Simulation summary

| Crystal | Case | Theory | Result |
|---|---|---|---|
| gas-phase oxidative addition Ru(Me-amd)2(CO) + CH3CH2I → Ru(Me-amd)2(C2H5)I(CO) | Me-amd: N,N'-dimethylacetamidinate | ωB97X-D3(BJ) | Hirshfeld partial charge on the Ru atom of the first reactant 0.47 e; C–I interatomic distance for the bond undergoing reaction in the second reactant 2.13 angstrom; Mayer bond order in reactant 2 of the C–I bond involved in the reaction 1.03; Hirshfeld charge q(C) at the reaction centre of the second reactant -0.08 e |
| HBr oxidative addition to [Ru(dmbd)(CO)₂] forming [RuH(dmbd)Br(CO)₂] in the gas phase | dmbd: 2,3-dimethylbutadiene | ωB97X-D3(BJ) | Hirshfeld partial charge on the Ru atom of the first reactant 0.30 e; Br–H interatomic distance for the bond undergoing reaction in the second reactant 1.42 angstrom; Mayer bond order in reactant 2 of the Br–H bond involved in the reaction 0.99; Hirshfeld atomic charge q(Br) in the second reactant -0.10 e |